{"compound": "IrAu5", "space_group": "P-1", "method": "DFT-LDA", "density of electronic states g(E) within roughly 0.4 eV on either side of the Fermi level [states/eV per atom]": 0.546}
{"compound": "Nb3S4", "space_group": "P-3m1, trigonal", "system": "Zr-on-Nb substitution (ZrNb) (site 1 of 2), site fraction 1/12", "method": "r²SCAN", "density of electronic states g(E) within roughly 0.4 eV on either side of the Fermi level [states/eV per atom]": 0.271}